Calculated properties

When an In atom (bonded to 6 O; 3.48 Å from the defect) at interstitial H (charge +1; as a hydroxyl; nearest metals Zn at 2.6 Å, Ga at 2.7 Å, In at 2.7 Å, Zn at 2.7 Å and Zn at 2.8 Å) in amorphous InGaZnO4 (cooled at 270 K/ps) is calculated with r2SCAN meta-GGA (remark: not checked against measurements; a learned potential made the glass; without the cell's charged background, about 0.2 eV higher per unit of positive charge; with the core hole its sign may differ), the initial-state In 1s core-level binding energy shift relative to the In average in the defect-free film is 0.13 eV and the initial-state In 1s core-level binding energy shift relative to the same atom in the defect-free structure is 0.04 eV.